Simulation summary

| Compound | System | Theory | Remark | log10 of the upper limit to the high-pressure-limit rate constant (s⁻¹) at 200 °C | log10 of the upper limit to the high-pressure-limit rate constant (s⁻¹) at 300 °C | log10 of the upper limit to the high-pressure-limit rate constant (s⁻¹) at 400 °C |
|---|---|---|---|---|---|---|
| gas-phase reaction MoF5(NHMe) → MoF5 + NHMe | - | a collision-limit estimate on CCSD(T)//PBE0-D3(BJ) | not checked against measurements | -4.9 | -0.6 | 2.4 |
| the gas-phase reaction TiCl3(OSiH3) → TiCl2(OSiH3) + Cl | - | a collision-limit estimate on CCSD(T)//PBE0-D3(BJ) | not checked against measurements | -24.4 | -17.0 | -11.8 |
| the gas-phase reaction InMe2(OiPr) → InMe2 + OiPr | - | a collision-limit estimate on r²SCAN-D4//PBE0-D3(BJ) | not checked against measurements | -15.8 | -9.6 | -5.3 |
| the gas-phase reaction ZnMe(hfac) → ZnMe + hfac | hfac: hexafluoroacetylacetonato | a collision-limit estimate on r²SCAN-D4//PBE0-D3(BJ) | not checked against measurements | -27.8 | -19.5 | -13.7 |
| gas-phase reaction NiCl → Ni + Cl | - | a collision-limit estimate on PBE0-D3(BJ) | not checked against measurements; a ground state's spin is unsure | -25.2 | -18.2 | -13.2 |
| gas-phase reaction AlEt3(NCMe) → AlEt3 + MeCN | NCMe: acetonitrile | a collision-limit estimate on ωB97M-V//PBE0-D3(BJ) | not checked against measurements | 9.4 | 10.8 | 11.8 |
| gas-phase reaction [AlHCl2]2 → 2 AlHCl2 | - | a collision-limit estimate on ωB97M-V//PBE0-D3(BJ) | not checked against measurements | 4.9 | 7.3 | 8.9 |
| the gas-phase reaction Mo(NtBu)2(OEt)2 → Mo(NtBu)2(OEt) + OEt | - | a collision-limit estimate on ωB97M-V//PBE0-D3(BJ) | not checked against measurements | -19.5 | -12.4 | -7.3 |
| gas-phase reaction BiMe2Cl → BiMe2 + Cl | - | a collision-limit estimate on CCSD(T)//PBE0-D3(BJ) | not checked against measurements | -18.9 | -12.8 | -8.4 |
| gas-phase reaction V(SiH3)Cl3 → VCl3 + SiH3 | - | a collision-limit estimate on CCSD(T)//PBE0-D3(BJ) | not checked against measurements; the program warned about an electronic state | -0.5 | 2.7 | 4.9 |
| gas-phase reaction GeCl3(OEt) → GeCl3 + OEt | - | a collision-limit estimate on ωB97M(2)//PBE0-D3(BJ) | not checked against measurements | -20.8 | -13.6 | -8.6 |
| the gas-phase reaction [In(NEt2)3]2 → 2 In(NEt2)3 | - | a collision-limit estimate on ωB97M(2)//PBE0-D3(BJ) | not checked against measurements | 2.8 | 6.2 | 8.5 |